Computed values

Task: estimate the HSEsol result for an isolated sheet of Sb2SSeTe.
Answer: electron affinity 4.61 eV

Task: estimate the HSE06 hybrid DFT result for a (001) slab of NaMoF6 (space group Fm-3m, No. 225) (8.3 Å thick) (remark: doubtful: this k-mesh is coarse for a metal).
Answer: electron affinity 5.25 eV